Si-site P at the symmetric tilt grain boundary with (114) boundary plane and [1-10] tilt axis in C11b MoSi₂, solute replacing Si at 3.5 Å from the GB plane, coverage of 1 atom per 0.81 nm² by DFT (r2SCAN) (remark: not checked against measurements) -> solute segregation energy, referenced to a substitutional site in bulk MoSi₂ (negative values favour segregation) -0.20 eV